When KBaBiSb2 in Imm2 is calculated with r2SCAN+rVV10, the magnetic moment is 0.00 Bohr magnetons per atom.
We ran r2SCAN on KNa<sub>2</sub>I<sub>3</sub>O<sub>9</sub> in #158 (remark: without LO-TO splitting) and found that its highest-frequency Γ mode without LO–TO splitting is 796 1/cm.
We ran PBEsol on BiPtTh in #216 and found that its formation energy is -0.82 eV atom⁻¹.
When GaCs<sub>2</sub>F<sub>5</sub> in #123 is calculated with r2SCAN (remark: without LO-TO splitting), the highest-frequency Γ mode without LO–TO splitting is 508 1/cm.
We ran r2SCAN on Al<sub>2</sub>Pd in #225 and found that its width of the transparency window above the lowest plasmon is 0.00 eV, its energy width of the hyperbolic regime is 0.00 eV, its C*<sub>ab</sub> is 37, its CIE 1976 lightness (L*) is 94, its a* is -10 and its CIE 1976 colour parameter b* is 35.
When CaMgPO<sub>4</sub>F in #15 is calculated with r2SCAN (remark: without LO-TO splitting), the highest-frequency Γ mode without LO–TO splitting is 1067 1/cm.
We ran r2SCAN on RhGaZn<sub>3</sub>O<sub>6</sub> in #160 and found that its computed band gap E<sub>g</sub> is 0.85 eV.
We ran PBEsol on HfAg in P4/nmm and found that its magnetic moment is 0.00 Bohr magnetons per atom.